Computed values

r2SCAN+rVV10 predicts that SrSn3Se4 (space group No. 221) has a mass per unit volume of 5.68 g/cc, a decomposition energy (negative if stable) of 38 meV/atom, a cohesive energy Ec of 3.81 eV per atom and a N(EF) of 0.01 per eV per atom. DFT (r2SCAN) predicts that Gd2MoO5 (space group C2/m) has a mass per unit volume of 7.43 g/cc, a decomposition energy (negative if stable) of 26 meV/atom and a cohesive energy Ec of 6.65 eV per atom. r2SCAN+U gives Cu2Zn2MnSnO6 (space group No. 6) a mass per unit volume of 5.78 g/cc and a decomposition energy (negative if stable) of 30 meV/atom. r2SCAN+rVV10 gives Mn3SiSe5 (space group No. 119) a mass per unit volume of 5.07 g/cc, a decomposition energy (negative if stable) of 238 meV/atom, a cohesive energy Ec of 3.74 eV per atom and a N(EF) of 0.30 per eV per atom. r2SCAN+rVV10 predicts that Si3S4 (space group No. 65) has a mass per unit volume of 2.06 g/cc, a decomposition energy (negative if stable) of 319 meV/atom, a cohesive energy Ec of 4.15 eV per atom and a N(EF) of 0.11 per eV per atom. r2SCAN+U gives NiPd2O5 (space group No. 12) a mass per unit volume of 6.23 g/cc and a decomposition energy (negative if stable) of 62 meV/atom. r2SCAN+rVV10 gives GaSnTaS5 (space group No. 1) a mass per unit volume of 4.96 g/cc, a decomposition energy (negative if stable) of 64 meV/atom, a cohesive energy Ec of 4.59 eV per atom and a N(EF) of 0.19 per eV per atom. r2SCAN+U+rVV10 predicts that NaCu2VO4 (space group No. 121) has a mass per unit volume of 4.53 g/cc and a decomposition energy (negative if stable) of 33 meV/atom. rev-vdW-DF2 gives AlPS4 (space group No. 112) a mass per unit volume of 2.15 g/cc and a decomposition energy (negative if stable) of -4 meV/atom. DFT (r2SCAN) predicts that Ni3C2 (space group P-3m1) has a mass per unit volume of 7.49 g/cc, a cohesive energy Ec of 5.28 eV per atom and a N(EF) of 0.607 per eV per atom. DFT (r2SCAN) gives Na2Ba5Sr10Si32 (space group No. 1) a mass per unit volume of 3.18 g/cc, a decomposition energy (negative if stable) of 38 meV/atom and a cohesive energy Ec of 4.03 eV per atom. DFT (r2SCAN) gives Li6O2(O2) (space group No. 12) a mass per unit volume of 2.11 g/cc, a decomposition energy (negative if stable) of 17 meV/atom and a cohesive energy Ec of 3.87 eV per atom.